First-principles data

InGa3PAs3 (space group P1) was studied in HSEsol, where its computed Eg equals 0.93 eV.
monoclinic Sr2Cd2P3 (space group C2/m, monoclinic) was studied in HSE06, where its mean separation ⟨d⟩ between strontium and its 11 closest neighbors equals 3.332 Å.
Within WC, rhombohedral WMoSi3C5 (space group R3m, rhombohedral) (remark: doubtful: the average over energy may be far from the value at the Fermi level itself, and can even change the other way) is found to have a mean density of states in a window of roughly ±0.4 eV centred on EF of 0.371 states/eV per atom.
Within r2SCAN+SOC, the (10-10) surface of MgZrSb2 (space group P-3m1) (7.1 Å film) (remark: doubtful: the gap is so narrow that the bands may be crossed or inverted) is found to have a computed Eg (direct) of 0.408 eV.
orthorhombic Ba4FeCuO4F4 (space group Cmmm, orthorhombic) was studied in PBEsol, where its cell volume per atom equals 15.8 Å^3/atom.
Within N12, tetragonal Ti6CoCu (space group I4/mmm, tetragonal) is found to have a mean density of states in a window of roughly ±0.2 eV centred on EF of 1.108 states/eV per atom.
triclinic Co3IrSb4P4 (space group P1, triclinic) was studied in PBEsol, where its formation energy equals -0.48 eV/atom.
Within r2SCAN, neutral F in an interstitial position (F_i) in monoclinic Mg5VO6 (space group C2/m, monoclinic) (36-atom cell) is found to have a largest host-atom relaxation distance of 0.562 Å.
Within GW (G₀W₀@r2SCAN), K2TlCl3 (space group Immm) is found to have a computed largest gap near EF of 6.225 eV and a computed energy gap between occupied and unoccupied states of 6.225 eV.
Cu3AsSe4 (space group P-43m) was studied in r2SCAN, where its mean density of states in a window of roughly ±0.4 eV centred on EF equals 0.438 states/eV per atom.
Vanadium at the Cu position in delafossite LaCuO2 (1 in 8) was studied in PBEsol, where its net spin magnetization integrated over the cell equals 2 μB.
Hf at the Nb position (Hf_Nb) in cubic NbCo4Ni (space group F-43m, cubic) (1 in 4) was studied in PBEsol (remark: doubtful), where its net spin magnetization integrated over the cell equals 16.95 μB.
A neutral Sb vacancy (V_Sb) (site 5 of 6) in monoclinic ordered Ga0.875Al0.125As0.25Sb0.75 (space group Pm, monoclinic) (32-atom cell, from the pure elements) was studied in LDA (remark: doubtful: it includes the strain energy of another functional's geometry), where its energy of formation equals 2.88 eV.
The (001) surface plane of cubic AgS2 (space group Pa-3, cubic) (15.3 Å film) was studied in LDA (remark: doubtful: it includes the strain energy of another functional's geometry), where its surface energy γ equals 0.45 J m-2.
Ag at the Cd position (Ag_Cd) in stannite-type Cu2CdSiTe4 (1 in 4) was studied in HSE06, where its computed largest gap near EF equals 1.222 eV and its computed energy gap between occupied and unoccupied states equals 0.000 eV.
The (100) surface of PbO2 (space group Pnma) (8.1 Å film) was studied in PBEsol+D3(BJ), where its mean density of states in a window of roughly ±0.2 eV centred on EF equals 0.173 states/eV per atom.